## Au3Ga4IrY2 (P-4m2)
DFT (r2SCAN) results
imaginary part of the interband dielectric function at 0.5 eV: 61
imaginary part of the interband dielectric function at 0.75 eV: 37
imaginary part of the interband dielectric function at 1 eV: 32
imaginary part of the interband dielectric function at 1.25 eV: 24
imaginary part of the interband dielectric function at 1.5 eV: 19
imaginary part of the interband dielectric function at 2 eV: 15

## AuScZn2 (Fm-3m)
DFT (r2SCAN) results
Fermi-level DOS including spin-orbit effects: 0.27 per eV per atom

## Cd4PoSe3 (Pmm2)
r²SCAN+rVV10 results
nearest-neighbour bond length d(Cd–Se): 2.64 Å
nearest-neighbour bond length d(Cd–Po): 2.86 Å

## BiCaO6Sc2 (R3)
DFT (r2SCAN) results
absolute value of eQV_zz/h at the bismuth nucleus: 51.0 MHz
max. NQR freq. (Bi): 8.50 MHz